Calculated properties

Mg substituting for Hg in CdHg2Te3 (space group C2) (1 in 8) was studied in r2SCAN, where its lattice parameter a equals 7.868 Å, its cell length b equals 4.682 Å, its c lattice constant equals 10.49 Å, its mean dopant–neighbour distance over the 2 closest atoms equals 2.790 Å and its volume change per atom equals -2.061 %.

Within PBE, Si substituting for N (site 2 of 3) in B4N3P (space group #8) (1-in-12 replacement) is found to have a lattice parameter a of 9.262 Å, a cell length b of 2.741 Å, a c lattice constant of 4.927 Å, a mean dopant–neighbour distance over the 4 closest atoms of 1.912 Å and a volume change per atom of 4.883 %.